* ScTiNi₂ (No. 225): DFT (r2SCAN) magnetic moment per atom 0.00 Bohr magnetons per atom
* CdAu₂SnS₄ (No. 112): DFT (r2SCAN) magnetic moment per atom 0.00 Bohr magnetons per atom
* HfZr (R-3m): r2SCAN+D4 magnetic moment per atom 0.00 Bohr magnetons per atom
* silver(III) oxide (No. 43): r2SCAN+rVV10 magnetic moment per atom 0.00 Bohr magnetons per atom